First-principles data

Calculations on subsurface interstitial Cl under the Si/Ti-terminated Ti5Si3(0001) surface (2.1 Cl atoms/nm², most stable site 2.15 to 4.3 Å deep) with rev-vdW-DF2 yield a Cl vib. freq. (fixed host, min. of 3 modes) of 303 1/cm, a second lowest of the three Cl normal-mode frequencies in a rigid host of 311 1/cm and a largest of the three chlorine vibration frequencies in the rigid-lattice approximation of 312 1/cm.